Task: estimate the r²SCAN result for the neutral point defect Nᵢ in Mg₆Pt₅Au (P2/m) (24-atom cell).
Answer: largest displacement magnitude among host-lattice atoms 0.387 Å

Task: estimate the HSE result for the LiZrPtGa(110) surface (F4̄3m) (6.7 Å film) (remark: doubtful: it includes the strain energy of another functional's geometry).
Answer: surface formation energy 1.82 J/m^2

Task: estimate the r²SCAN result for the Ti₂TaGe₆(001) surface (C222) (20.2 Å film).
Answer: surface formation energy 1.65 J/m^2

Q: What does r²SCAN give for the (001) surface of ZrBi (P213) (8.6 Å film)?
A: The calculated electronic band gap is 0.00 eV.

Q: What does r²SCAN+D3(BJ) give for MgCuO₂ (P4/mmm)?
A: The density of electronic states g(E) within roughly 0.4 eV on either side of the Fermi level is 0.343 states/eV per atom.

Task: estimate the r²SCAN+rVV10 result for the neutral point defect Vac_W (site 1 of 2) in TaW₂SnS₈ (P3m1) (36-atom cell).
Answer: mean outward NN displacement Δr around the defect 0.087 Å and largest displacement magnitude among host-lattice atoms 0.329 Å

Q: What does r²SCAN+rVV10 give for the neutral point defect Vac_Ti in iron dititanate (P1̄) (32-atom cell)?
A: The total magnetization of the cell is 0.000 μ_B and the max. atomic spin moment m_s is 3.936 μ_B.

Q: What does TASK give for Ta substituting for Nb in Nb2VMo5 (I4/mmm) (25% Ta)?
A: The density of electronic states g(E) within roughly 0.4 eV on either side of the Fermi level is 0.576 states/eV per atom.